Calculated properties

optB88-vdW on rev-vdW-DF2 geometries predicts that an ordered monolayer of the thiol C6H6S (R-SH → RS* + ½ H2, R = phenyl) on bare (111)-oriented nickel surface (molecules packed at 3.85 per nm², 2 to a cell) (remark: this kind of calculation missed its lab check; such changes were mostly too negative; noisy by about 0.05 eV; a ring has leant over, and binds through its carbons) has a work function change upon coating of -1.66 eV.